compound  space group  case  method  remark  result
Ni6In2C  Fm-3m, cubic  -  HSEsol  -  calculated band-gap energy 0.00 eV
In4PAsBi2  P-42m, tetragonal  -  PET-OMAD-S (machine-learned potential)  without LO-TO splitting  top zone-centre optical mode 273 cm⁻¹
GaAlN2  P4/mmm, tetragonal  under biaxial strain of -2% in the (100) plane  HSE06  -  calculated direct gap Eg,dir 3.665 eV
SrSnTeO6  P312, trigonal  -  LDA  -  mean electronic dielectric constant ε∞ 3.409; directionally averaged long-wavelength refractive index 1.846; signed birefringence (nε − nω) -0.163